Computed values

Within r2SCAN meta-GGA, ordered Zn₀.₅Cd₀.₅Ga₂O₄ (C2/m, No. 12) (+1.2% shear strain between [001] and [010]) is found to have a static k value of 12.5. Within PET-OMat-S (machine-learned potential), OsGaIn (I4mm, No. 107) is found to have a lowest ω_opt(Γ) (< 0 if imaginary) of 112.8 cm-1. Within mBEEF, AuAlSeS (P2, No. 3) is found to have a calculated band-gap energy of 1.02 eV. ZrPbO4 (I41/a) was studied in DFT (PBEsol), where its mean atomic volume equals 12.1 Å^3/atom. Within rVV10, Re₃MoSe₂Te₆ (P3m1, No. 156) is found to have a formation energy of 0.10 eV per atom. NbPtAl (F4̄3m, No. 216) was studied in HSE12, where its calculated Eg (direct) equals 0.913 eV and its harmonic average of the effective mass of holes over crystal directions equals 0.224 m₀. Within DFT (PBEsol), SrAu2CuGe (Imm2) is found to have a DOS near EF (about ±0.2 eV) of 0.439 states/eV per atom, an intraband plasma frequency ωp (isotropic average) of 5.121 eV and a ⟨ρλ⟩ (orientational average) of 13.71 10⁻¹⁶ Ω m². SiH₃I (Cmc2₁, No. 36) (at 4 GPa) was studied in PBE0, where its calculated band-gap energy equals 5.03 eV. W₃TaSi₈ (P4/mmm, No. 123) was studied in r2SCAN+SOC, where its formation energy equals -0.31 eV per atom. Within HSE06+D3(BJ), LaIBr₂ (Cmc2₁, No. 36) is found to have a formation energy of -2.35 eV per atom. Within PBEsol+D3(BJ), Ga2S2Se (Cc) is found to have a formation energy of -0.69 eV per atom. Mo2N (R-3m) (at 2 GPa) was studied in HISS, where its lowest ω_opt(Γ) (< 0 if imaginary) equals 125.5 cm-1. Within DFT (PBEsol), Cu2Al3 (I4/mmm) (remark: without LO-TO splitting) is found to have a top zone-centre optical mode of 271 cm-1. Within r2SCAN+SOC, PdAg₃ (Pm3̄m, No. 221) is found to have a formation energy of -0.07 eV per atom. Within DFT-LDA, Rh2InSn (P4/mmm) (remark: without LO-TO splitting) is found to have a top zone-centre optical mode of 203 cm-1. Ti2Au2In3Ga (Fmmm) was studied in r2SCAN meta-GGA, where its density ρ equals 10.21 g/cm3, its mean nearest-neighbour distance equals 2.923 Å, its a-axis length equals 8.103 Å, its unit cell dimension b equals 8.427 Å, its lattice parameter c equals 8.614 Å and its average distance between In and its 12 nearest neighbours equals 2.964 Å.